Calculated properties

At the r2SCAN+rVV10 level, a surface O atom (bonded to H and Si; donating an H bond to O; 0.8 Å below the adsorbate-free surface's top heavy atom) beside reacted MeSO3H (split into CH3O3S (on Si) and H (on O)) on dehydrated amorphous SiO2 with strained, exposed Si sites and 1.4 free OH/nm² (coverage = 0.69/nm2) (remark: one small patch, and a learned potential made the glass; the surface is metastable, as it has a lower form; other products may be lower) shows a bond length O-H of 0.96 Å, a bond length O-Si of 1.61 Å and a hydrogen-bond length from H to its acceptor (donated to O) of 2.08 Å.